Computed values

With r²SCAN on HSE06 geometries, we obtain for Mn on Ga's site next to interstitial N in wurtzite GaN (P63mc) (charge 0, spin 5/2, about C1 symmetry, nucleus: Ga with 4 N at 1.92 to 1.96 Å, 3.13 Å from the atom with the most spin) (remark: a state with opposed spins is lower; not HSE06's ground state) a N↑ − N↓ in the atom's Voronoi cell of 0.010 electrons.

With DD-PBE0 on HSE06 geometries, we obtain for a Co atom occupying a Zr lattice site (Co_Zr) in monoclinic ZrO2 (charge 0, spin 5/2, about C1 symmetry, nucleus: Zr with 7 O at 2.05 to 2.26 Å, 3.8 Å from the atom with the most spin) a N↑ − N↓ in the atom's Voronoi cell of 0.011 electrons.

Calculations on a defect pair of a C atom occupying an O lattice site and an Y atom occupying a Hf lattice site (C_O–Y_Hf) in HfZrO4 (Pc) (polar orthorhombic phase, Hf and Zr in alternate (001) planes, charge 0, spin 1/2, on the O site with 2 Hf and 2 Zr at a mean 2.19 Å, about C1 symmetry, nucleus: Zr with 7 O at 1.99 to 2.28 Å, 4.54 Å from the atom with the most spin) with HSE (remark: this charge is never the stable one) yield a N↑ − N↓ in the atom's Voronoi cell of 0.005 electrons, a s-orbital spin population in the atom's PAW sphere of 0.001 electrons and a N_d↑ − N_d↓ in the atom's PAW sphere of 0.004 electrons.

Calculations on a defect pair of a Mg atom occupying a Hf lattice site and a Ta atom occupying a Hf lattice site (Mg_Hf–Ta_Hf) in baddeleyite-type HfO2 (charge -2, spin 1/2, about C1 symmetry, nucleus: Hf with 7 O at 2.06 to 2.24 Å, 3.44 Å from the atom with the most spin) with HSE yield a N↑ − N↓ in the atom's Voronoi cell of 0.010 electrons and a N_d↑ − N_d↓ in the atom's PAW sphere of 0.009 electrons.

With DD-PBE0 on HSE06 geometries, we obtain for an Os atom occupying a Ga lattice site (Os_Ga) in GaP (charge 0, spin 1/2, about C3v symmetry, nucleus: P with 1 Os at 2.27 Å and 3 Ga at 2.37 to 2.40 Å, 2.27 Å from the atom with the most spin, mean of 3 alike) a N↑ − N↓ in the atom's Voronoi cell of 0.040 electrons.

Calculations on a defect pair of a C atom occupying an As lattice site and an As vacancy (C_As–V_As) in GaAs (charge +1, spin 1/2, about Cs symmetry, nucleus: Ga with 3 As at 2.44 to 2.45 Å, with the most spin) with r²SCAN on HSE06 geometries (remark: this charge is never the stable one) yield a N↑ − N↓ in the atom's Voronoi cell of 0.363 electrons.

With HSE, we obtain for a defect pair of a F atom occupying an O lattice site and a Hf atom occupying a La lattice site (F_O–Hf_La) in hexagonal La2O3 (P-3m1) (charge -1, spin 1/2, on the O site with 6 La at a mean 2.73 Å, about C1 symmetry, nucleus: La with 6 O at 2.35 to 2.91 Å and 1 F at 2.76 Å, with the most spin) (remark: the cell is far too small for this state) a N↑ − N↓ in the atom's Voronoi cell of 0.124 electrons, a s-orbital spin population in the atom's PAW sphere of 0.001 electrons, a PAW-sphere p spin population of the atom of 0.005 electrons, a N_d↑ − N_d↓ in the atom's PAW sphere of 0.046 electrons and a f component of the site's PAW-sphere spin magnetisation of 0.012 electrons.

Calculations on Mn on Si's site in zinc-blende SiGe (F-43m) (an ordered alloy, charge -1, spin 2, about Cs symmetry, nucleus: Ge with 3 Si at 2.37 to 2.38 Å and 1 Mn at 2.46 Å, 2.46 Å from the atom with the most spin) with PBEsol on HSE06 geometries (remark: may be spin-contaminated) yield a N↑ − N↓ in the atom's Voronoi cell of 0.044 electrons.

Calculations on a defect pair of a Sc atom occupying an Al lattice site and a Si atom occupying an Al lattice site (Sc_Al–Si_Al) in AlN (charge 0, spin 1/2, about C1 symmetry, nucleus: Sc with 4 N at 2.05 to 2.13 Å, part of the defect and with the most spin) with HSE yield a N↑ − N↓ in the atom's Voronoi cell of 0.359 electrons, a s-orbital spin population in the atom's PAW sphere of 0.011 electrons, a PAW-sphere p spin population of the atom of 0.034 electrons and a N_d↑ − N_d↓ in the atom's PAW sphere of 0.245 electrons.

With DD-PBE0 on HSE06 geometries, we obtain for a defect pair of a Hf atom occupying a Si lattice site and Si on the N site (Hf_Si–Si_N) in beta-Si3N4 (P63/m) (charge -2, spin 1/2, on the N site with 3 Si at a mean 1.74 Å, about C1 symmetry, nucleus: Si with 3 N at 1.75 to 1.87 Å and 1 Si at 2.46 Å, 2.46 Å from the atom with the most spin) a N↑ − N↓ in the atom's Voronoi cell of 0.008 electrons.

With r²SCAN on HSE06 geometries, we obtain for a defect pair of a P atom occupying a Si lattice site and an Y atom occupying a Hf lattice site (P_Si–Y_Hf) in HfSiO4 (I41/amd) (charge +1, spin 1/2, about Cs symmetry, nucleus: Si with 4 O at 1.59 to 1.69 Å, 1.69 Å from the atom with the most spin) a N↑ − N↓ in the atom's Voronoi cell of -0.013 electrons.

Calculations on a defect pair of a S atom occupying an O lattice site and a Sn atom occupying a Si lattice site (S_O–Sn_Si) in low quartz (SiO2) (charge +1, spin 1/2, about C1 symmetry, nucleus: Sn with 3 O at 1.88 to 1.91 Å and 1 S at 2.45 Å, part of the defect, 2.45 Å from the atom with the most spin) with r²SCAN on HSE06 geometries yield a N↑ − N↓ in the atom's Voronoi cell of -0.007 electrons.

Calculations on Ag on Si's site in 4H-SiC (P63mc) (4H polytype, charge 0, spin 3/2, on the hexagonal site of Si, about C3v symmetry, nucleus: Ag with 4 C at 2.14 to 2.15 Å, part of the defect and with the most spin) with HSE yield a N↑ − N↓ in the atom's Voronoi cell of 0.464 electrons, a s-orbital spin population in the atom's PAW sphere of -0.013 electrons, a PAW-sphere p spin population of the atom of 0.081 electrons, a N_d↑ − N_d↓ in the atom's PAW sphere of 0.251 electrons and a f component of the site's PAW-sphere spin magnetisation of 0.002 electrons.

With HSE, we obtain for a defect pair of a F atom occupying an O lattice site and a P atom occupying a Si lattice site (F_O–P_Si) in ZrSiO4 (I41/amd) (charge -1, spin 1/2, about C1 symmetry, nucleus: Zr with 7 O at 2.14 to 2.33 Å and 1 F at 2.18 Å, with the most spin) (remark: this charge is never the stable one) a N↑ − N↓ in the atom's Voronoi cell of 0.383 electrons, a s-orbital spin population in the atom's PAW sphere of 0.032 electrons, a N_d↑ − N_d↓ in the atom's PAW sphere of 0.290 electrons and a f component of the site's PAW-sphere spin magnetisation of 0.001 electrons.

Calculations on a Hg substitutional (Hg_C) in C (Fd-3m) (charge -1, spin 1/2, about C3v symmetry, nucleus: Hg with 4 C at 1.92 to 1.96 Å, part of the defect, 1.96 Å from the atom with the most spin) with HSE yield a N↑ − N↓ in the atom's Voronoi cell of 0.156 electrons, a s-orbital spin population in the atom's PAW sphere of -0.007 electrons, a PAW-sphere p spin population of the atom of 0.128 electrons and a N_d↑ − N_d↓ in the atom's PAW sphere of 0.088 electrons.

Calculations on Cu on B's site in BN (F-43m) (charge +1, spin 3/2, about Td symmetry, nucleus: Cu with 4 N at 1.80 Å, part of the defect and with the most spin) with HSE yield a N↑ − N↓ in the atom's Voronoi cell of 0.843 electrons, a s-orbital spin population in the atom's PAW sphere of -0.018 electrons, a PAW-sphere p spin population of the atom of 0.121 electrons and a N_d↑ − N_d↓ in the atom's PAW sphere of 0.687 electrons.

With r²SCAN on HSE06 geometries, we obtain for Cd on Ge's site in diamond-cubic Ge (Fd-3m) (at the measured lattice, charge -1, spin 1/2, about Cs symmetry, nucleus: Ge with 4 Ge at 2.44 to 2.45 Å, 3.92 Å from the atom with the most spin) (remark: probably depends on the cell's size; sensitive to the k-mesh) a N↑ − N↓ in the atom's Voronoi cell of 0.024 electrons.

With DD-PBE0 on HSE06 geometries, we obtain for a defect pair of a Te substitutional and an interstitial O atom (Te_Si–O_i) in Si (charge +1, spin 1/2, about Cs symmetry, nucleus: Si with 4 Si at 2.35 to 2.36 Å, 3.63 Å from the atom with the most spin, mean of 2 alike) (remark: probably depends on the cell's size) a N↑ − N↓ in the atom's Voronoi cell of 0.012 electrons.